1. YTiSb (space group I4/mmm): DFT-PBE net magnetic moment 0.00 μB/atom
2. BaOs4B4 (space group P42/n): DFT-PBE net magnetic moment 0.00 μB/atom
3. VMn2FeP4 (space group Cc): DFT-r2SCAN net magnetic moment 0.62 μB/atom
4. La3Ir2Pt (space group R-3c): DFT-r2SCAN net magnetic moment 0.00 μB/atom
5. β-nickel diphosphate: r2SCAN+rVV10 net magnetic moment 0.00 μB/atom
6. LiMn3O6 (space group P2/m): r2SCAN+U net magnetic moment 0.70 μB/atom
7. SrPtH2 (space group R-3m): DFT-HSE06 net magnetic moment 0.00 μB/atom
8. Cs2CaSc2S5 (space group R3m): r2SCAN+rVV10 net magnetic moment 0.00 μB/atom
9. LaMnCuGa2 (space group I-4m2): DFT-r2SCAN net magnetic moment 0.00 μB/atom
10. Na3VO4·3H2O (space group R3): r2SCAN+U+rVV10 net magnetic moment 0.00 μB/atom
11. Lu2Ni2Zn (space group Immm): DFT-r2SCAN net magnetic moment 0.00 μB/atom
12. NaFe(AsO4)F (space group C2/c): r2SCAN+U net magnetic moment 0.00 μB/atom
13. BaAg2Te2 (space group I4/mmm): HSEsol net magnetic moment 0.00 μB/atom
14. ReNi (space group P-6m2): DFT-PBE net magnetic moment 0.00 μB/atom
15. CoVCl4 (space group Cmcm): r2SCAN+rVV10 net magnetic moment 0.00 μB/atom
16. KNi2TeSe (space group I4mm): DFT-r2SCAN (remark: the magnetic order is undecided) net magnetic moment 0.36 μB/atom